## HfZrNiGeSi (Cm)
AM05 results
remark: doubtful: it includes the strain energy of another functional's geometry
ΔE_mix vs. C2/m Hf2NiGeSi and C2/m Zr2NiGeSi: 0.592 meV per atom